Simulation summary

rev-vdW-DF2 on r2SCAN+rVV10 geometries gives the reaction C=C + NH3 → C(NH2)-CH of one molecule with one C=C bond in a-C:H with 36 at.% H (modeled as C₉₆H₅₄) (at one 1.35 Å bond picked for a low transition state and for a low product, with the attacked C bonded to 1 H and 2 C, and the double bond's other C to 1 H and 2 C at angles of 118° and 126° to the bond) (remark: the same calculation in r2SCAN+rVV10 missed its lab check on reaction energies; the glass is a bond-switching model) an E(product) − E(empty glass) − E(free molecule) of -0.93 eV.
DFT (r2SCAN) gives an O vacancy with added F near the interface of orthorhombic HfO2(100) on amorphous SiO2 (0.3 Å into the orthorhombic HfO2 from interface 1) (remark: one site in one model; not checked against measurements) a binding energy (positive if bound) relative to interstitial F 6.0 Å into the amorphous SiO2 (Fermi level at the VBM of orthorhombic HfO2) of 3.37 eV, a binding energy (positive if bound) relative to interstitial F 6.0 Å into the amorphous SiO2 (Fermi level at mid-gap of orthorhombic HfO2) of 3.37 eV and a binding energy (positive if bound) relative to interstitial F 6.0 Å into the amorphous SiO2 (Fermi level at the CBM of orthorhombic HfO2) of -1.76 eV.
RPBE gives cubic BAs in F4̄3m (in shear on (110) along [1-10], other stresses relaxed) (remark: not checked against measurements; another distortion may set in much earlier) an engineering shear strain γ at the ideal shear strength of 38.5 %.
r2SCAN ΔSCF predicts that an In atom (neighbours O at 2.05, 2.10, 2.18, 2.25 and 2.30 Å; nearest metal Ga at 3.29 Å; 3.49 Å from the defect) at an O vacancy (charge +2; the missing O was bonded to 3 Ga; nearest metals Ga at 2.2 Å, Ga at 2.2 Å, Ga at 2.8 Å, Ga at 2.9 Å and Ga at 3.5 Å) in amorphous InGaO_x (In/Ga = 1/1) (remark: not checked against measurements; a learned potential made the glass; without the cell's charged background, about 0.2 eV higher per unit of positive charge) has a ΔBE(In 3d) relative to the In mean in the defect-free film of 0.44 eV.
hybrid DFT (HSE06) predicts that a C–F defect pair (C_O–F_O) in baddeleyite (ZrO₂) (charge 0, spin 1/2, on the O site with 4 Zr at a mean 2.21 Å and the O site with 3 Zr at a mean 2.09 Å, about C1 symmetry, nucleus: Zr with 5 O at 2.03 to 2.30 Å, 1 C at 2.20 Å and 1 F at 2.35 Å, 2.2 Å from the atom with the most spin) (remark: this charge is never the stable one) has an atomic spin population (Voronoi partitioning) of 0.033 electrons, a spin-up minus spin-down s occupation in the atom's PAW sphere of 0.005 electrons, an integrated p spin density inside the atomic PAW sphere of 0.003 electrons, a d-projected spin magnetization within the atom's PAW sphere of 0.018 electrons and an atomic f spin population ρf (PAW sphere) of 0.001 electrons.
r2SCAN-D4//ωB97X-D3(BJ) predicts that electron-attachment-induced dissociation of gaseous TaF₄(NiPr₂) into F and isomerized TaF₃(NiPr₂)⁻ (remark: not checked against measurements) has a minimum energy thermochemically required for the reaction at 0 K of 5.27 eV.
RPBE//r2SCAN+rVV10 gives the reaction N2H4 → NH2* + NH2* (dissociative adsorption) on Ti(0001) clean surface (1.19 nm² cell) (remark: not checked against measurements; its electronic state is in doubt; r2SCAN+rVV10's magnetism here may be an artefact) a binding energy before reaction (negative if bound) of -0.79 eV and an energy change on going from the separated reactants to the product of -4.27 eV.
ωB97M-V//ωB97X-D3(BJ) gives the gas-phase reaction Mo(MeCp)(CO)(NO) + SiF(OH)(OSiH3)2 → MoH(OSiF(OSiH3)2)(MeCp)(CO)(NO) (second reactant: a molecular model of a silanol beside a fluoride; surface modeled: silica) an Eckart tunneling coefficient of the highest-lying transition state at 100 °C of 1, an Eckart tunneling coefficient of the highest-lying transition state at 200 °C of 1, an Eckart tunneling coefficient of the highest-lying transition state at 300 °C of 1 and an Eckart tunneling coefficient of the highest-lying transition state at 400 °C of 1.
DFT (PBEsol) gives Hf on the Al site in sapphire (Al₂O₃) (charge -1) a Hf self-force constant along the softest principal axis of 26.8 eV/Å², an on-site force constant of Hf along the intermediate principal axis of 33.8 eV/Å² and an on-site force constant of Hf along the stiffest direction of 33.8 eV/Å².
DD-r2SCAN predicts that Hg on the Ge site in rutile GeO₂ (net spin 1 μB at charge +1 and 2 μB at charge 0) (remark: from an extrapolated curve; such barriers missed their lab check, and real ones can be far lower) has a classical h⁺ capture barrier (CCD curve crossing, q_initial = 0) of 0.00 eV.
r2SCAN+rVV10 gives one Ne atom in GeS₂ in the amorphous state (at one cell's bottleneck, centred 2.39 Å from the nearest atom of the undisturbed glass, closest contact Ne to S 2.75 Å, at the transition state) (remark: a learned potential made the glass; the barrier is only a lower bound for its path; the top is approximate, as no saddle converged) a Bader charge on Ne of -0.04 e, a maximum atomic displacement of the glass of 0.45 Å and a host strain energy of 0.14 eV.
DFT (PBEsol) gives the band of the bend of CH bonded to two C and Ru (mixed with the C-C stretch of CH bonded to two C and Ru; the 3rd highest in wavenumber of 6 such; 2 modes per cell) at the reacting site after the step O-H* + RuCpEt(CO)2 → O-Ru(C5H5)(CO)2* + C2H6 on α-cristobalite SiO2(101) with 4.9 single silanols per nm² (1.6 nm² cell) (remark: such values missed their lab check in r2SCAN+rVV10; the product may have lower forms) an intensity-weighted centroid of the harmonic frequencies of 1044 cm-1.
harmonic transition-state theory on r2SCAN+rVV10//rev-vdW-DF2 gives Si₂H₆* → SiH₃SiH₂* + H* on O-precovered, Si-terminated Mo₃Si(110) (17.0 O/nm²) (1.35 nm² cell) (remark: the same calculation in rev-vdW-DF2 missed its lab check on clean surfaces' barriers; the layer has a lower arrangement that the search missed; the barrier may be too high, as the path starts above the reactants' lowest state; the surface itself rearranges; counts from the reactant's rearranged layer; the top may be too high, as its layer is in a higher form than the reactant's; the search may have missed a lower arrangement of the layer; may include a further rebuilding of the surface) a log10 of the reactive sticking probability at 300 °C, assuming no blocking by the layer of -39.2.
detailed balance with unit sticking on r2SCAN+rVV10//rev-vdW-DF2 gives surface-bound CH₃CHCHC(CH₃)O on aluminum-terminated Ni₂Al₃(101̄1) (remark: the same calculation in rev-vdW-DF2 missed its lab check on binding energies) a lg(k_des/s⁻¹) at T = 200 °C of -16.8, a lg(k_des/s⁻¹) at T = 300 °C of -10.6 and a lg(k_des/s⁻¹) at T = 400 °C of -6.2.
rev-vdW-DF2 gives the band of the Si-N stretch of NH2 bonded to Hf and Si (mixed with the motion of the slab's own bonds; 5 modes per cell) at the reacting site before the step N-HfCl3* + NH3 → N-HfCl2(NH2)* + HCl (earlier: HfCl4 binds at N-H and loses Cl as HCl) on β-Si3N4(0001) with 6.0 NH2 and 6.0 NH per nm² (1.5 nm² cell) an average bond length for the stretching mode of 1.770 Å.
hybrid DFT (HSE06) predicts that Pd on the Zn site in ZnO (charge -1, spin 1/2, about Cs symmetry, nucleus: Pd with 3 O at 2.10 to 2.31 Å, part of the defect and with the most spin) has an atomic spin population (Voronoi partitioning) of 0.767 electrons, a spin-up minus spin-down s occupation in the atom's PAW sphere of 0.011 electrons, an integrated p spin density inside the atomic PAW sphere of 0.005 electrons and a d-projected spin magnetization within the atom's PAW sphere of 0.678 electrons.